DFT results

crystal, space group, system, functional, remark, result
"aqueous cleavage of the Si-Ge bond of Si(OH)2-Ge on an edge of a ten-atom cage cut from silicon and capped with H, as on a (100) face, with Si elsewhere (a cluster model of SiGe) by OH⁻", -, "3 extra explicit H2O, [etchant] = 1 M, associative pathway", PBE0-D3(BJ)/SMD//B3LYP-D4, "this method missed its lab check; in ωB97M-V/SMD it lies below a neighboring minimum, so is no barrier from that side", Gibbs energy of the Si–Ge cleavage transition state (TS2) at 25 °C measured from the reactants at infinite separation -1.7 kJ/mol
the reaction Ni(CO)4* → Ni(CO)3* + CO* on Al-terminated Ni2Al3(10-11), -, -, harmonic transition-state theory on rev-vdW-DF2, this method missed its lab check on barriers, base-10 logarithm of the forward reaction rate constant in s⁻¹ at 200 °C 9.8; base-10 logarithm of the forward reaction rate constant in s⁻¹ at 300 °C 10.2; base-10 logarithm of the forward reaction rate constant in s⁻¹ at 400 °C 10.5; log10 of the reactive sticking coefficient at 300 °C 0.0
amorphous indium gallium zinc oxide with an atomic ratio of In:Ga:Zn = 1:3:2, -, "Ga atom (bonded to 4 O; 3.56 Å from the defect) at an O vacancy with one H 2.1 Å away (charge -1; as H on metal; the missing O was bonded to 1 In, 1 Ga and 1 Zn; the metals nearest to the vacant site are Zn at 1.5 Å, Ga at 1.6 Å, In at 2.4 Å, Ga at 3.1 Å and Zn at 3.3 Å)", HSE06 on r²SCAN geometries, "such values missed their lab check; a learned potential made the glass; the structure isn't a minimum in HSE06; metals trap two of the electrons, and in HSE06 such forms are almost never as stable as charge +1", ⁷¹Ga quadrupolar coupling constant C_Q -8.6 MHz
amorphous MgAl₂O₄ with one added Ru atom, -, "q = 0, ensemble mean over amorphous models, lowest-energy site in each", r2SCAN, a learned potential made the glass, QTAIM charge of Ru -0.27 e; spin moment of the whole cell (N↑ − N↓) 0.0 Bohr magnetons
monoclinic HfO2, P21/c, "Y on Hf's site next to a vacancy of O, on the O site with 3 Hf neighbours at a mean 2.08 Å, net spin 1 μB at charge 0 and 0 μB at charge -1", HSE06, -, transition level ε(0/-1) measured from the VBM 4.54 eV; transition level ε(0/-1) measured down from the CBM 1.17 eV
wurtzite aluminum nitride, P6₃mc, "Co interstitial defect (Coᵢ), orientation-averaged, defect charge +1, spin moment 2 μB, concentration 1·10²⁰ cm⁻³, neglecting scattering by free electrons and holes", r²SCAN + T-matrix and Boltzmann transport, this method missed its lab check on dopants that give free carriers; the defect's scattering is probably a little low; leaves out scattering by the defect's spin or reorientation, relative lowering of the 300 K lattice thermal conductivity 55 %; 300 K thermal resistivity rise due to defects 3.5 m K/kW
Si–H bond cleavage by H2O in the SiH(GeH₃)(OH)–H cluster model of SiGe in aqueous solution, -, "associative pathway in pure water, 3 extra explicit H2O", ωB97M-V/SMD//B3LYP-D4, this method missed its lab check, maximum Gibbs energy rise from the reactants or any minimum to a later transition state at 25 °C 108.2 kJ/mol; log10 of the reaction rate per bond in 1/s from the Eyring equation for pure water at 25 °C -6.2
Ni at the Mo(110)/bcc Ta(110) coincidence interface, -, "most favourable solute site, one atom per 0.63 nm² of interface, 9:8 surface-cell matching, twisted by 19.5°, Ta lattice strained 1.1% and 1.1%", r2SCAN, "an idealized interface, with no sites tried inside the Ta; an atom of the conductor has entered the other material", r_min(Ni–Mo) measured from the solute 2.48 Å; r_min(Ni–Ta) measured from the solute 2.58 Å; net atomic charge of the Ni solute (Bader) -1.03 e; on-site moment of the Ni solute by Hirshfeld population analysis 0.00 Bohr magnetons; Voronoi cell volume of the Ni solute 14.6 Å³
β-Si3N4(0001) with 6.0 F and 6.0 NH per nm², -, "etch step (*N)SiF3 + Cl(g) → *N• + SiClF3(g) (Cl• breaking the last Si-N back bond, from the Si side; once the site has reacted with 2 HF), 1.50 nm² cell", rev-vdW-DF2//r²SCAN+rVV10, r2SCAN+rVV10 missed its lab check on barriers; semilocal DFT tends to lower or remove radicals' barriers; without the halogen atom's spin-orbit coupling, "relative energy of the transition state, with the separated reactants as zero -0.11 eV"
F on O's site in amorphous Ga2O3, -, "at an O site originally bonded to Ga at 1.86 Å, Ga at 1.94 Å, Ga at 2.05 Å, Ga at 2.08 Å", HSE06, a learned potential made the glass; not checked against measurements; one site in one model; a lower form of another sort isn't counted, "Fermi level, counted upwards from the conduction band minimum, at which the ion takes two electrons and parts into a neutral O vacancy and a distant ion (charge +1) -0.45 eV"
"low-cristobalite SiO₂(101) carrying 4.9 non-geminal silanols per nm², with 4.9 HCl per nm² added", -, "one impact of a neutral 25 eV Ar atom, incident along the normal, aimed at a point 0.1 Å from the highest Si atom, on a line that passes 1.42 Å from Cl 2.3 Å above the top and 0.07 Å from H 0.8 Å above the top, slab at 0 K, at the moment of the greatest force on the projectile", PBEsol on r²SCAN geometries, "not checked against measurements; one trajectory, not a mean", "relative potential energy (reference: substrate at rest, projectile far from the surface) 5.30 eV"
amorphous indium gallium zinc oxide with an atomic ratio of In:Ga:Zn = 3:1:2, -, "Zn atom (bonded to 6 O; 3.86 Å from the defect) at an O vacancy (charge 0; the missing O was bonded to 3 In; nearest metals In at 1.9 Å, In at 1.9 Å, In at 2.3 Å, Zn at 3.5 Å and Zn at 3.5 Å)", r2SCAN, not checked against measurements; a learned potential made the glass; with the core hole its sign may differ, initial-state contribution to the Zn 1s binding energy shift from the average over Zn atoms in the defect-free film 0.05 eV; initial-state Zn 1s core-level shift (CLS) from the same atom's binding energy in the pristine structure -0.02 eV
SnF4(001), -, "reaction Sn* + 4 F* + 2 SiH4(g) → Sn vacancy + SnH2F2(g) + 2 SiH3F(g) at a top Sn atom (originally bonded to 6 F), 1.65 nm² cell", rev-vdW-DF2//r²SCAN+rVV10, r2SCAN+rVV10 missed its lab check on which materials etch, overall energy of reaction per atom etched 1.52 eV
Ga vacancy near the interface between HfO₂ and GaAs(110), -, "5.0 Å into GaAs from interface 2, lower (110) face of GaAs against HfO₂, site bonded to 4 As", r2SCAN, one site in one model; a metastable level in HSE06; a broken-symmetry spin state; the same calculation in HSE06 missed its lab check, thermodynamic charge-state transition energy (-1/-2) from the valence band top of GaAs 0.18 eV
α-Ga₂O₃ (R-3c) with 1.04 at.% of the O sublattice occupied by H (6.5×10^20 cm^-3), -, "neutral dopants in a periodic supercell, undoped r2SCAN lattice parameters, without SOC", TASK on r²SCAN geometries, not checked against measurements; the Fermi level is uncertain, Fermi level relative to the conduction band minimum 0.737 eV
aqueous [Ru(NO₃)₂(H₂O)₄] complex, -, "octahedral, singlet, ligand bound by 2 O; ligand, in any protonation state: nitrate", B3LYP-D4/C-PCM with 12 explicit outer waters, -, average Ru–O bond distance to the ligand 2.074 Å; Ru–water bond distance (avg.) 2.136 Å; no. of H-bonds donated to outer H₂O 6; number of hydrogen bonds accepted from outer-sphere water molecules 7